Benchmark for uranophane (CaU2Si2O10(OH)2·5H2O) (P21)

### Density
| source | value | notes |
|---|---|---|
| DFT-r2SCAN | 3.87 g/cm³ | calculated |
| lab | 3.8 g/cm³ | uranophane |
| lab | 3.83 g/cm³ | uranophane |
| lab | 3.85 g/cm³ | uranophane, calculated from X-ray cell |